With a dielectric-dependent hybrid + spin-orbit coupling, we obtain for the sodium tantalate/Bi0.5La0.5AlO3 heterojunction grown on Bi0.5La0.5AlO3(001) a hole barrier from the first layer into the second of -0.541 eV, a calculated first layer's gap of 4.473 eV and a calculated second layer's gap of 4.173 eV.

With HSE06 + spin-orbit coupling, we obtain for Mg0.3125Zn0.6875O/Mg0.0625Zn0.9375O on ZnO(0001) (remark: this method failed a lab check: barrier for holes) a hole barrier from the first layer into the second of -0.195 eV.

Calculations on the β-In0.5Al0.5GaO3/β-In0.5Al1.5O3 heterojunction grown on β-In0.5Al0.5GaO3(−201) with a dielectric-dependent hybrid + spin-orbit coupling (remark: this method failed a lab check: barrier for holes) yield a hole barrier from the first layer into the second of 0.506 eV.

Calculations on the lead zirconate/strontium hafnate heterojunction grown on SrHfO3(001) with a dielectric-dependent hybrid + spin-orbit coupling yield a hole barrier from the first layer into the second of 1.359 eV, a calculated first layer's gap of 3.520 eV and a calculated second layer's gap of 6.437 eV.

Calculations on the Zn0.875Cd0.125Se0.3125Te0.6875/In0.4375Al0.4375Ga0.125As0.375P0.125Sb0.5 heterojunction grown on ZnTe(110) with HSE06 + spin-orbit coupling yield a hole barrier from the first layer into the second of -0.412 eV, a calculated first layer's gap of 1.566 eV and a calculated second layer's gap of 0.987 eV.

Calculations on β-AlIn0.25Ga0.75O3/β-Al0.5Ga1.5O3 on β-Al0.5Ga1.5O3(−201) with a dielectric-dependent hybrid + spin-orbit coupling (remark: this method failed a lab check: barrier for holes) yield a hole barrier from the first layer into the second of 0.029 eV.

Calculations on the Mg0.6875Hg0.3125Se/Ga0.75Al0.25Sb heterojunction grown on CdSe(110) with HSE06 + spin-orbit coupling yield a hole barrier from the first layer into the second of -1.590 eV, a calculated first layer's gap of 1.763 eV and a calculated second layer's gap of 0.876 eV.

With HSE06 + spin-orbit coupling, we obtain for the Ga0.5Al0.5N/Ga0.6875Al0.3125N heterojunction grown on GaN(0001) (remark: this method failed a lab check: barrier for holes) a hole barrier from the first layer into the second of -0.099 eV.

With a dielectric-dependent hybrid + spin-orbit coupling, we obtain for the LaSc0.75Ga0.25O3/strontium stannate heterojunction grown on SrHf0.25Sn0.75O3(001) a hole barrier from the first layer into the second of 0.594 eV, a calculated first layer's gap of 6.346 eV and a calculated second layer's gap of 4.243 eV.

With a dielectric-dependent hybrid + spin-orbit coupling, we obtain for the strontium titanate/CaTi0.25Hf0.75O3 heterojunction grown on SrTiO3(001) a hole barrier from the first layer into the second of 0.550 eV, a calculated first layer's gap of 3.447 eV and a calculated second layer's gap of 5.098 eV.

With HSE06 + spin-orbit coupling, we obtain for the Cd0.6875Zn0.3125S/GaSb0.0625As0.9375 heterojunction grown on GaAs(110) a hole barrier from the first layer into the second of -1.570 eV, a calculated first layer's gap of 2.363 eV and a calculated second layer's gap of 1.146 eV.

Calculations on the lead metastannate/potassium niobate heterojunction grown on KNbO3(001) with a dielectric-dependent hybrid + spin-orbit coupling yield a hole barrier from the first layer into the second of 0.380 eV, a calculated first layer's gap of 3.180 eV and a calculated second layer's gap of 2.889 eV.